According to DFT-PBEsol, Zr3RhCu2Al3 [P31m] has a DOS within ~0.4 eV of EF of 0.783 states/eV per atom. According to DFT-PBEsol, an iodine substitutional on selenium (site 2 of 2) in Ga1 S3 Se4 Y8 [R-3m] (1 out of 8) has a DOS within ~0.4 eV of EF of 0.378 states/eV per atom. According to DFT-HSE06, a neutral vacancy on the nickel sublattice (7-fold site) in Ca3 Ni7 Pt2 [R-3m] (periodic cell with 36 atoms) has a DOS within ~0.4 eV of EF of 0.287 states/eV per atom, a spin polarization near the Fermi level of -17.42 %, a net μ_spin per cell of 9.998 Bohr magnetons and a maximum local spin moment of 0.840 Bohr magnetons. At the DFT-PBEsol level, a neutral vacancy on the tin sublattice (next to 4 Cu) in Au2 Cu3 In1 Sn6 [Cm] (periodic cell with 36 atoms) shows a DOS within ~0.4 eV of EF of 0.394 states/eV per atom. At the vdW-DF3-opt1 level, Ga7 Pd1 Y2 [P-4m2] shows a DOS within ~0.4 eV of EF of 0.320 states/eV per atom. According to DFT-PBEsol, V substituting for Ti in B11 TiAg [P4/nmm] (1 in 16) has a DOS within ~0.4 eV of EF of 0.644 states/eV per atom. At the SOGGA level, Zr substituting for Nb (next to 3 C and 3 N) in TaNb2CN2 [P-6m2] (1 in 16) shows a DOS within ~0.4 eV of EF of 0.349 states/eV per atom. At the DFT-PBEsol level, a neutral vacancy on the palladium sublattice (site 2 of 3) in Cu1 Pd3 Zn1 [Cmcm] (periodic cell with 30 atoms) shows a DOS within ~0.4 eV of EF of 0.560 states/eV per atom.